{"formula": "KNa₂Bi intermetallic", "sg": "Pmmn, #59", "xc": "PBEsol", "density [g/cm³]": 3.545, "mean distance to the nearest neighbour [Å]": 3.333, "lattice constant a [Å]": 5.477, "lattice constant b [Å]": 7.151, "lattice constant c [Å]": 7.034, "mean distance from the K site to its 16 nearest neighbours [Å]": 4.047}
{"formula": "zirconium hafnium tungsten nitride (Zr₂HfWN₄)", "sg": "C2/m, #12", "xc": "r2SCAN", "density [g/cm³]": 10.89, "mean distance to the nearest neighbour [Å]": 2.205, "lattice constant a [Å]": 10.43, "lattice constant b [Å]": 3.164, "lattice constant c [Å]": 5.672, "β of the conventional cell [°]": 101.7}
{"formula": "NbPtAg3Pd", "sg": "P1", "xc": "r2SCAN", "density [g/cm³]": 12.08, "mean distance to the nearest neighbour [Å]": 2.730, "lattice constant a [Å]": 5.514, "lattice constant b [Å]": 5.532, "lattice constant c [Å]": 6.765}
{"formula": "Ag₂CdSnSe₂Te₂", "sg": "C2, #5", "xc": "r2SCAN", "density [g/cm³]": 5.772, "mean distance to the nearest neighbour [Å]": 2.667}
{"formula": "CdAl₄P₄Te", "sg": "R3m, #160", "xc": "HSE06", "density [g/cm³]": 3.452, "mean distance to the nearest neighbour [Å]": 2.419, "lattice constant a [Å]": 3.957, "lattice constant c [Å]": 50.22, "mean distance from the Te site to its 4 nearest neighbours [Å]": 2.726}
{"formula": "Ni8Bi2P", "sg": "Immm", "xc": "r2SCAN", "density [g/cm³]": 10.36, "mean distance to the nearest neighbour [Å]": 2.351, "lattice constant a [Å]": 3.895, "lattice constant b [Å]": 6.564, "lattice constant c [Å]": 11.52, "mean distance from the Bi site to its 9 nearest neighbours [Å]": 2.700}
{"formula": "InB₃N₃Sb", "sg": "P3m1, #156", "xc": "rev-vdW-DF2", "density [g/cm³]": 6.110, "mean distance to the nearest neighbour [Å]": 1.809, "lattice constant a [Å]": 2.747, "lattice constant c [Å]": 12.94, "mean distance from the B site to its first shell of neighbours [Å]": 1.647}
{"formula": "CrRh₂Pb intermetallic", "sg": "I4/mmm, #139", "xc": "PBEsol", "density [g/cm³]": 12.54, "mean distance to the nearest neighbour [Å]": 2.753, "lattice constant a [Å]": 4.084, "lattice constant c [Å]": 7.384, "mean distance from the Pb site to its 12 nearest neighbours [Å]": 2.798}
{"formula": "ReW₃S₇Te", "sg": "P3m1, #156", "xc": "r2SCAN+D3(BJ)", "density [g/cm³]": 8.010, "mean distance to the nearest neighbour [Å]": 2.429, "lattice constant a [Å]": 3.231, "lattice constant c [Å]": 24.99, "mean distance from the Re site to its 6 nearest neighbours [Å]": 2.380}
{"formula": "Cs₂PbF₂Br₄", "sg": "C2/m, #12", "xc": "HSE06", "density [g/cm³]": 4.229, "mean distance to the nearest neighbour [Å]": 2.555, "lattice constant a [Å]": 13.45, "lattice constant b [Å]": 7.728, "lattice constant c [Å]": 7.787, "β of the conventional cell [°]": 126.3}
{"formula": "rubidium manganese selenide (RbMnSe₂)", "sg": "C2/c, #15", "xc": "PBEsol", "density [g/cm³]": 4.319, "mean distance to the nearest neighbour [Å]": 2.627, "lattice constant a [Å]": 7.606, "lattice constant b [Å]": 11.46, "lattice constant c [Å]": 5.649, "β of the conventional cell [°]": 111.2}
{"formula": "ZrSSe", "sg": "Cm, #8", "xc": "r2SCAN+D3(BJ)", "density [g/cm³]": 4.655, "mean distance to the nearest neighbour [Å]": 2.586, "lattice constant a [Å]": 12.82, "lattice constant b [Å]": 3.626, "lattice constant c [Å]": 6.273, "β of the conventional cell [°]": 98.33}
{"formula": "C₄H₂₁NO₆", "sg": "P2₁/m, #11", "case": "at p = 1 GPa", "xc": "r2SCAN+D3(BJ)", "density [g/cm³]": 1.296, "mean distance to the nearest neighbour [Å]": 1.030, "shortest distance from O to its first shell of neighbours [Å]": 0.984, "longest distance from O to its first shell of neighbours [Å]": 1.034}
{"formula": "U2NBiSe2", "sg": "P-4m2", "xc": "PBEsol", "density [g/cm³]": 11.44, "mean distance to the nearest neighbour [Å]": 2.779, "lattice constant a [Å]": 3.854, "lattice constant c [Å]": 8.378, "mean distance from the Se site to its 4 nearest neighbours [Å]": 2.806}
{"formula": "BaMgGa₄ intermetallic", "sg": "P6/mmm, #191", "xc": "r2SCAN", "density [g/cm³]": 5.340, "mean distance to the nearest neighbour [Å]": 2.842, "lattice constant a [Å]": 4.549, "lattice constant c [Å]": 7.644, "mean distance from the Ba site to its 14 nearest neighbours [Å]": 3.597}
{"formula": "Ta₃Hf₂W₃ intermetallic", "sg": "Immm, #71", "xc": "r2SCAN", "density [g/cm³]": 16.79, "mean distance to the nearest neighbour [Å]": 2.767, "lattice constant a [Å]": 3.303, "lattice constant b [Å]": 4.669, "lattice constant c [Å]": 18.62, "mean distance from the Hf site to its 14 nearest neighbours [Å]": 3.108}
{"formula": "GeNb₂C₂Sn", "sg": "I-4m2, #119", "xc": "PBEsol", "density [g/cm³]": 6.435, "mean distance to the nearest neighbour [Å]": 2.169, "lattice constant a [Å]": 3.294, "lattice constant c [Å]": 19.08, "mean distance from the Nb site to its 2 nearest neighbours [Å]": 2.030}
{"formula": "Ca3FeRuO8", "sg": "R3m", "xc": "r2SCAN", "density [g/cm³]": 4.004, "mean distance to the nearest neighbour [Å]": 1.877, "lattice constant a [Å]": 5.496, "lattice constant c [Å]": 19.27, "mean distance from the Ca site to its first shell of neighbours [Å]": 2.601}
{"formula": "In₂SnGeTe₄", "sg": "P-1, #2", "case": "P-1 site ordering", "xc": "PBEsol", "density [g/cm³]": 6.720, "mean distance to the nearest neighbour [Å]": 3.019, "lattice constant a [Å]": 8.640, "lattice constant b [Å]": 8.671, "lattice constant c [Å]": 11.45}
{"formula": "hafnium niobium fluoride (HfNbF₆)", "sg": "P4/mmm, #123", "case": "P4/mmm-type order, 67% pairs of dissimilar atoms", "xc": "r2SCAN", "density [g/cm³]": 4.518, "mean distance to the nearest neighbour [Å]": 2.019}
{"formula": "strontium chromium selenide (SrCr₄Se₈)", "sg": "R-3m, #166", "case": "AFM, alternating (10-10) planes", "xc": "r2SCAN", "density [g/cm³]": 4.724, "mean distance to the nearest neighbour [Å]": 2.553}
{"formula": "Y₂Mo₂O₇ pyrochlore", "case": "ε_biax = +2% in the (001) plane", "xc": "r2SCAN", "density [g/cm³]": 5.761, "mean distance to the nearest neighbour [Å]": 2.093, "shortest distance from O to its first shell of neighbours [Å]": 2.036, "longest distance from O to its first shell of neighbours [Å]": 2.243, "strain normal to the (001) plane [%]": -1.591}
{"formula": "In2AlSbAs2", "sg": "Imm2", "xc": "PBEsol", "density [g/cm³]": 5.141, "mean distance to the nearest neighbour [Å]": 2.600, "lattice constant a [Å]": 4.304, "lattice constant b [Å]": 4.335, "lattice constant c [Å]": 18.29, "mean distance from the Sb site to its 4 nearest neighbours [Å]": 2.713}
{"formula": "PbCu₃O₂Se₂", "sg": "Fmm2, #42", "xc": "r2SCAN", "density [g/cm³]": 6.350, "mean distance to the nearest neighbour [Å]": 2.060, "lattice constant a [Å]": 6.553, "lattice constant b [Å]": 6.875, "lattice constant c [Å]": 13.64, "mean distance from the O site to its 3 nearest neighbours [Å]": 1.969}